{"formula": "amorphous Sn6Ge21Te38Se35 (at.%)", "xc": "r2SCAN+rVV10", "remark": "a learned potential made the glass", "density (d) [g/cm^3]": 4.948, "elastic modulus (E) [GPa]": 18.0, "average CN": 2.59, "bond length (mean) [Å]": 2.575, "energy of formation [eV per atom]": -0.0902}
{"formula": "amorphous SnO2–ZnO–Ga2O3 (46 mol% SnO2, 39.1 mol% ZnO, 14.9 mol% Ga2O3)", "xc": "r²SCAN", "remark": "a learned potential made the glass", "low-frequency dielectric constant": 13.8}
{"formula": "amorphous TiO2–HfO2–Al2O3 (53.1 mol% TiO2, 33.9 mol% HfO2, 13 mol% Al2O3)", "xc": "r2SCAN with HSE06's shift", "remark": "a learned potential made the glass", "calculated Tauc gap energy E_T [eV]": 4.19, "n(633 nm)": 2.161}
{"formula": "amorphous Ge23In15Te62", "xc": "r2SCAN+rVV10", "remark": "a learned potential made the glass", "density (d) [g/cm^3]": 5.581, "elastic modulus (E) [GPa]": 24.9, "average CN": 2.96, "bond length (mean) [Å]": 2.764, "energy of formation [eV per atom]": -0.0878}
{"formula": "amorphous SiO2–Ta2O5–Sc2O3 (73.4 mol% SiO2, 19.6 mol% Ta2O5, 7 mol% Sc2O3)", "xc": "HSE06", "remark": "a learned potential made the glass", "calculated band gap (tail states included) [eV]": 5.12}
{"formula": "amorphous Al2O3–CaO–B2O3 (44.8 mol% Al2O3, 40 mol% CaO, 15.2 mol% B2O3)", "xc": "r2SCAN+rVV10", "remark": "a learned potential made the glass", "density (d) [g/cm^3]": 2.761, "elastic modulus (E) [GPa]": 86.7, "average coordination number of the cations": 4.53, "bond length (mean) [Å]": 1.940, "energy of formation [eV per atom]": -3.14}
{"formula": "amorphous Ge29Ga14Se40Te17", "xc": "r2SCAN with HSE06's shift", "remark": "a learned potential made the glass; this method failed a lab check: Tauc gap, between like materials", "calculated Tauc gap energy E_T [eV]": 1.06}
{"formula": "amorphous Si0.66Ca0.34O0.53N0.76", "xc": "r2SCAN+rVV10", "remark": "a learned potential made the glass", "density (d) [g/cm^3]": 2.916, "elastic modulus (E) [GPa]": 124, "average coordination number of the cations": 4.76, "bond length (mean) [Å]": 2.054, "energy of formation [eV per atom]": -2.01}